Calculations on ScLi2BS4 (space group I-4, tetragonal) with DFT (PBEsol) (remark: without LO-TO splitting) yield an ω_max(Γ) of 599 1/cm.
With PET-OMat-S (machine-learned potential), we obtain for In3AlS4 (space group Pm-3m, cubic) (remark: without LO-TO splitting) an ω_max(Γ) of 194 1/cm.
Calculations on AlNb2GaSb2 (space group P-4m2) with PET-OMat-S (machine-learned potential) (remark: without LO-TO splitting) yield an ω_max(Γ) of 284 1/cm.
With DFT (PBEsol), we obtain for Ti2HgZnO6 (space group R3, rhombohedral) (+1.2% uniaxial strain along [0001]) (remark: without LO-TO splitting) an ω_max(Γ) of 673 1/cm.